Calculated properties

r2SCAN+rVV10 gives the lithium neodymium carbide Li8NdC [I4/mmm] (remark: 4f moments left out) a net moment of 0.0 μB per atom.
DFT (r2SCAN) predicts that the calcium indium osmium oxide Ca2InOsO6 [P21/c] has a net moment of 0.0 μB per atom.
DFT (r2SCAN) predicts that double perovskite LiPr2OsO6 (remark: 4f moments left out) has a net moment of 0.0 μB per atom.
DFT (r2SCAN) predicts that La12Co6In intermetallic [Im-3] (remark: the magnetic order is undecided) has a net moment of 0.0 μB per atom.
r2SCAN+U predicts that the lead manganese fluoride PbMnF6 [R-3] (remark: the magnetic order is undecided) has a net moment of 0.4 μB per atom.
DFT (r2SCAN) gives the rubidium strontium iridium oxide Rb2Sr2Ir2O9 [P3] a net moment of 0.0 μB per atom.
DFT (r2SCAN) predicts that Fe3AsO6 [P1] (remark: the magnetic order is undecided) has a net moment of 0.0 μB per atom.
DFT (r2SCAN) predicts that AuPS4 [Ibam] has a net moment of 0.0 μB per atom.